{"formula": "Cl–H bond cleavage in HCl* on Al-terminated Al3Ta(110) precovered to 9.3 C per nm²", "case": "slab area 1.4 × 10⁻¹⁴ cm² per cell", "xc": "RPBE//rev-vdW-DF2", "remark": "the layer has a lower arrangement that the search missed; the barrier may be far too high, as the path may not begin at the reactant's lowest pose; the surface itself rearranges; the layer rearranges into a higher form than its reference, and a lower one may exist; the search may have missed a lower arrangement of the layer; may include a further rebuilding of the surface", "change in transition-state energy from the clean surface, with both energies relative to the gas [eV]": 0.27}
{"formula": "reaction Ru(PhEt)(chd)* → Ru(cyclo[C(CH2CH2)CHCHCHCHCH])(chd)* + H* on Ru(10-15) precovered with 11.8 H per nm²", "case": "1.69 nm² cell, PhEt: ethylbenzene, chd: 1,3-cyclohexadiene", "xc": "RPBE//rev-vdW-DF2", "change in transition-state energy from the clean surface, with both energies relative to the gas [eV]": 2.56}
{"formula": "the reaction Si2H6* → 2 SiH3* on Co/Si-terminated CoSi(100) precovered with 3.4 CO per nm²", "case": "1.17 nm² cell", "xc": "RPBE//rev-vdW-DF2", "remark": "the clean surface's value is doubtful", "change in transition-state energy from the clean surface, with both energies relative to the gas [eV]": 0.07}
{"formula": "reaction SiH3CH3* → CH3* + SiH3* on Ni/Si-terminated NiSi(111) precovered with 5.2 CH3 per nm²", "case": "slab area 1.16 × 10⁻¹⁴ cm² per cell", "xc": "optB88-vdW//rev-vdW-DF2", "remark": "the same calculation in rev-vdW-DF2 missed its lab check on clean surfaces' barriers; the barrier may be too high, as the path starts above the reactants' lowest state; the layer rearranges into a higher form than its reference, and a lower one may exist; the clean surface was searched harder than the layer; it binds differently on the clean surface", "change in transition-state energy from the clean surface, with both energies relative to the gas [eV]": 0.55}
{"formula": "step Rh(acac)3* → Rh(acac)2* + acac* on the (111) face of rhodium precovered by 1.3 acetylacetonate adsorbates per nm²", "case": "1.57 nm² cell, acac: acetylacetonate", "xc": "r²SCAN+rVV10//rev-vdW-DF2", "remark": "the same calculation in rev-vdW-DF2 missed its lab check on clean surfaces' barriers; the energy of spin polarization is rev-vdW-DF2's; DFT didn't follow the whole path; the slab's lower magnetic state isn't used; the clean surface's value is doubtful; further bonds break past the saddle", "change in transition-state energy from the clean surface, with both energies relative to the gas [eV]": 1.89}
{"formula": "splitting of adsorbed SiHCl3 into adsorbed SiHCl2 and one chlorine adatom on Si-terminated NbSi2(10-12) with silicon predeposited at an areal density of 13.7 atoms/nm²", "case": "slab area 1.53 × 10⁻¹⁴ cm² per cell", "xc": "rev-vdW-DF2", "remark": "this method missed its lab check on clean surfaces' barriers; the layer has a lower arrangement that the search missed; the clean surface's value is doubtful; it binds differently on the clean surface", "change in transition-state energy from the clean surface, with both energies relative to the gas [eV]": 0.66}
{"formula": "reaction Sc(Me-amd)Cp2* → ScCp2* + Me-amd* on Al/Sc-terminated Al3Sc(111) precovered with 6.9 CH3 per nm²", "case": "2.03 nm² cell, Me-amd: N,N'-dimethylacetamidinate", "xc": "rev-vdW-DF2", "remark": "this method missed its lab check on clean surfaces' barriers; the layer rearranges into a higher form than its reference, and a lower one may exist; DFT didn't follow the whole path; it binds differently on the clean surface; the clean surface's value is doubtful", "change in transition-state energy from the clean surface, with both energies relative to the gas [eV]": 3.06}
{"formula": "step AlH(CH3)2* → Al(CH3)2* + H* on EtCp-precovered NiAl(110) (Al/Ni termination, 3.0 EtCp nm⁻²)", "case": "slab area 1.64 × 10⁻¹⁴ cm² per cell", "xc": "RPBE//rev-vdW-DF2", "remark": "the layer rearranges into a higher form than its reference, and a lower one may exist; the clean surface's cell may differ in width", "change in transition-state energy from the clean surface, with both energies relative to the gas [eV]": 0.74}
{"formula": "reaction Ir(MeCp)(cod)* → Ir(MeCp)* + cod* on Ir(111) precovered with 5.0 O per nm²", "case": "1.61 nm² cell, cod: 1,5-cyclooctadiene", "xc": "RPBE//rev-vdW-DF2", "remark": "the barrier may be too high, as the path starts above the reactants' lowest state; DFT didn't follow the whole path; the clean surface's value is doubtful", "change in transition-state energy from the clean surface, with both energies relative to the gas [eV]": 0.61}
{"formula": "dissociation of adsorbed Ir(PF3) into adsorbed Ir and adsorbed PF3 on Si-terminated IrSi(011) (axes b < a < c) precovered with 16.5 Si atoms/nm²", "case": "slab area 1.57 × 10⁻¹⁴ cm² per cell", "xc": "rev-vdW-DF2", "remark": "this method missed its lab check on clean surfaces' barriers; the surface itself rearranges; only an estimate, as no saddle converged; it binds differently on the clean surface", "change in transition-state energy from the clean surface, with both energies relative to the gas [eV]": -1.90}
{"formula": "Si3H8* → SiH3SiHSiH3* + H* on I-precovered, Si-terminated Mo3Si(110) (5.9 I/nm²)", "case": "slab area 1.35 × 10⁻¹⁴ cm² per cell", "xc": "rev-vdW-DF2", "remark": "this method missed its lab check on clean surfaces' barriers; the layer rearranges into a higher form than its reference, and a lower one may exist; it binds differently on the clean surface", "change in transition-state energy from the clean surface, with both energies relative to the gas [eV]": 2.40}
{"formula": "the reaction SiH3Cl* → SiH3* + Cl* on Si-terminated tetragonal MoSi2(112) precovered with 3.6 (Cp) per nm²", "case": "1.65 nm² cell", "xc": "r²SCAN+rVV10//rev-vdW-DF2", "remark": "the same calculation in rev-vdW-DF2 missed its lab check on clean surfaces' barriers; the barrier may be too high, as the path starts above the reactants' lowest state; the layer rearranges into a higher form than its reference, and a lower one may exist; the search may have missed a lower arrangement of the layer; the clean surface's cell may differ in width", "change in transition-state energy from the clean surface, with both energies relative to the gas [eV]": 0.93}